Simulation summary

With RPBE//rev-vdW-DF2, we obtain for atomic H adsorbed on Ru(10-15) precovered with 1.8 PhEt per nm² (1.69 nm² cell, PhEt: ethylbenzene) (remark: the same calculation in rev-vdW-DF2 missed its lab check on clean surfaces; the clean surface's cell may differ in width) an adsorption energy relative to that on the clean surface (positive = destabilized) of 0.12 eV.

Calculations on MoO2(acac)2 adsorbed on Mo(110) precovered with 24.0 B per nm² (1.75 nm² cell, acac: acetylacetonate) with rev-vdW-DF2 (remark: this method missed its lab check on clean surfaces; a ligand has nearly left the adsorbed molecule; an adsorbed state may be short-lived; the search may have missed a lower arrangement of the layer; it binds differently on the clean surface) yield an adsorption energy relative to that on the clean surface (positive = destabilized) of 3.03 eV.

With rev-vdW-DF2, we obtain for atomic O coadsorbed with Cp on Rh(211) (Cp preadsorbed at 1.7 per nm²) (slab cell with a surface area of 1.78 nm²) (remark: this method missed its lab check on clean surfaces; the search may have missed a lower arrangement of the layer; the clean surface's cell may differ in width) an adsorption energy relative to that on the clean surface (positive = destabilized) of -0.08 eV.

With optB88-vdW//rev-vdW-DF2, we obtain for the NH₃ adsorbate on Ir(111) precovered with acetylacetonate (acac) at an areal density of 3.1 nm⁻² (1.61 nm² cell, acac: acetylacetonate) (remark: the same calculation in rev-vdW-DF2 missed its lab check on clean surfaces; the layer rearranges into a higher form than its reference, and a lower one may exist; the layer has a lower arrangement that the search missed; the search may have missed a lower arrangement of the layer; the clean surface's cell may differ in width) an adsorption energy relative to that on the clean surface (positive = destabilized) of 0.55 eV.